First-principles data

Task: estimate the DFT-HSE06 result for the lanthanum–hydrogen complex (La_Hf–H_i) in polar orthorhombic hafnia [Pca21] (charge -1, spin 1/2, about C1 symmetry, nucleus: Hf with 7 O at 2.02 to 2.26 Å, 4.28 Å from the atom with the most spin) (remark: this charge is never the stable one; the electron may be partly the host's own; the isotropic part lacks core polarization).
Answer: isotropic hyperfine coupling constant of ¹⁷⁷Hf 18.6 MHz and ¹⁷⁷Hf anisotropic hyperfine parameter b (A∥ = a + 2b) 1.15 MHz

Task: estimate the DFT-HSE06 result for F on O's site next to N on O's site in HfSiO4 [I41/amd] (charge -1, spin 1/2, about Cs symmetry, nucleus: Hf with 1 N at 2.08 Å, 6 O at 2.11 to 2.32 Å and 1 F at 2.29 Å, 3.37 Å from the atom with the most spin) (remark: this charge is never the stable one; the isotropic part lacks core polarization).
Answer: isotropic hyperfine coupling constant of ¹⁷⁷Hf 31.2 MHz and ¹⁷⁷Hf anisotropic hyperfine parameter b (A∥ = a + 2b) 1.59 MHz